Calculated properties

DFT-LDA gives an iron substitutional on aluminum (Fe_Al) (site 2 of 2) in D022 niobium trialuminide (1 in 27) an electronic density of states near the Fermi level (within about 0.4 eV) of 0.317 states/eV per atom, a spin polarisation of the electronic states near the Fermi level of -20.05 %, a total magnetic moment per cell of 3.657 μB and a largest single-site spin moment (m_max) of 2.442 μB. r2SCAN meta-GGA gives a (010)-oriented surface of Ag2CuAl4 in Imm2 (9.6 Å film) (remark: doubtful: the cell's symmetry or starting geometry may have kept it from a lower structure) an electron work function of 4.39 eV. PBEsol+D3(BJ) gives a sheet of Ca2SCl2 in R-3m (1 layer) an ionization potential of 7.06 eV. HISS gives a (100)-oriented surface of plutonium oxychloride in P4/nmm (9.8 Å film) a net magnetization of 1.67 μ_B/atom. r2SCAN meta-GGA predicts that a neutral vacancy on the sulfur sublattice (V_S) in Sc4As3S in Cmmm (32-atom cell) has an electronic density of states near the Fermi level (within about 0.4 eV) of 0.281 states/eV per atom. GGA-PBEsol gives a (010)-oriented surface of Rb2WF4Cl2 in C2/m (6.2 Å film) an electronic density of states near the Fermi level (within about 0.2 eV) of 1.195 states/eV per atom. r2SCAN meta-GGA predicts that the (110) surface of half-Heusler MgPdSb in F-43m (19.9 Å film) has an electron work function of 4.43 eV. PET-OMAD-S (machine-learned potential) predicts that BaMg2Bi2 in I4/mmm has a formation energy per atom of -0.64 eV atom⁻¹. HSE06 hybrid DFT predicts that a (100)-oriented surface of ordered TiTa0.5Nb0.5N2 in I4/mmm (4.3 Å film) (remark: doubtful: it includes the strain energy of another functional's geometry) has a surface energy per unit area of 1.30 J/m2. HSE06 hybrid DFT predicts that CsRbMgFeH6 in P3m1 has a formation energy per atom of -0.25 eV atom⁻¹. GGA-PBEsol predicts that Sc3AsTe2 in C2/c (remark: without LO-TO splitting) has a top zone-centre optical mode of 251 cm-1. BEEF-vdW gives YSc2Al in P4mm an electronic density of states near the Fermi level (within about 0.2 eV) of 1.230 states/eV per atom and a mean carrier speed at the Fermi energy of 1.963 10⁵ m/s. r2SCAN+rVV10 predicts that the (100) surface of BeCN2 in I-4m2 (14.8 Å film) has an ionization potential of 6.31 eV. GGA-PBEsol gives the (11-20) surface of MnFe3Ni in R3m (8.5 Å film) (remark: doubtful) a surface energy per unit area of 3.06 J/m2. r2SCAN meta-GGA predicts that a neutral vacancy on the molybdenum sublattice (V_Mo) in MoNiAu2 in P4mm (32-atom cell) has an electronic density of states near the Fermi level (within about 0.4 eV) of 0.691 states/eV per atom. GGA-PBEsol gives Ti3VAl2N2 in P3m1 (remark: without LO-TO splitting) a top zone-centre optical mode of 628 cm-1.